DFT results

1. (1 0 0)-oriented YScGa surface (P4/nmm), 6.4 Å film: HSEsol work function 3.15 eV
2. CaAu3Sn3 (P21/m), (010) surface, 9.4 Å film: r2SCAN work function 4.13 eV
3. (0 1 0)-oriented MnFeGe surface (Pmmn), 9.4 Å film: mBEEF work function 4.48 eV
4. AuCu$_2$In$_4$, film, in (100) orientation,, about 11 Å thick (on the ordered crystal's own axes), with Cd for the outermost In: PBEsol work function 4.06 eV